Q: What does r2SCAN give for tantalum(III) nitride (P-6m2, #187) (WC-type structure, in shear on (0001) along [1-100], other stresses relaxed)?
A: The length of the most stretched Ta–N bond at 0% shear strain is 2.226 Å, the length of the most stretched Ta–N bond at 1.4% shear strain is 2.242 Å, the length of the most stretched Ta–N bond at 3.5% shear strain is 2.267 Å, the length of the most stretched Ta–N bond at 7% shear strain is 2.317 Å, the length of the most stretched Ta–N bond at 10.5% shear strain is 2.379 Å and the length of the most stretched Ta–N bond at 14% shear strain is 2.472 Å.